| formula | symmetry | functional | result |
|---|---|---|---|
| ScZr2Co9 | R-3m | r2SCAN+SOC | orbital moment per Sc atom (M ∥ c) -0.032 μ_B; orbital moment per Zr atom (M ∥ c) -0.027 μ_B; Sc orbital moment for magnetization along the a axis -0.018 μ_B; Zr orbital moment for magnetization along the a axis -0.023 μ_B |
| FeV3S6 | R-3 | r2SCAN+SOC | orbital moment per S atom (M ∥ c) 0.003 μ_B; Fe orbital moment for magnetization along the a axis 0.060 μ_B; S orbital moment for magnetization along the a axis 0.002 μ_B |